Computed values

r2SCAN run on substitutional fluorine impurity (F_O) in amorphous InGaZnO4, O site with bonds to Ga (1.84, 1.88 Å) and Zn (2.03 Å) before defect formation, εF at the CBM, μ = ½E(F2) and ½E(O2) (remark: a learned potential made the glass; not checked against measurements; one site in one model; in a larger cell the conduction band may take its electrons; includes a lasting rearrangement of the glass) finished: formation energy (charge -1) = 1.68 eV
r²SCAN+rVV10//rev-vdW-DF2 run on cyclo[C(CH(CH2)(CH3))CHCC(CH3)(O)CHCH]/Ru(10-15) adsorption system (remark: the same calculation in rev-vdW-DF2 missed its lab check) finished: formation energy (against CH4(g), H2O(g) and H2(g)) = 7.91 eV
rev-vdW-DF2 run on Mo(CH3)Cl_ads on molybdenum (321) (remark: this method missed its lab check) finished: formation energy (against Mo(s), CH4(g), HCl(g) and H2(g)) = -1.80 eV
RPBE//rev-vdW-DF2 run on SiH2_ads on rhodium (211) (remark: the same calculation in rev-vdW-DF2 missed its lab check; some starts fell apart, so it may be short-lived) finished: formation energy (against SiH4(g) and H2(g)) = -1.56 eV